{"formula": "CuCd2GaS4", "sg": "I-42m", "xc": "HSE06+D4", "calculated widest gap near the Fermi level [eV]": 1.896, "calculated gap between filled and empty levels [eV]": 1.896}
{"formula": "Ge3SnSi2N8", "sg": "Pm", "xc": "DFT-PBE", "mean electron effective mass [m_e]": 0.30}
{"formula": "CaCdGeP2", "sg": "P63mc", "xc": "DFT-PBE", "calculated gap between filled and empty levels [eV]": 0.000}
{"formula": "MgF2", "sg": "Imma", "case": "neutral vacancy on the F sublattice (V(F)) (2-fold site), 24-site supercell", "xc": "DFT-PBE", "mean outward shift of the defect site's first shell of neighbours [Å]": -0.103, "largest shift of a host atom [Å]": 0.103}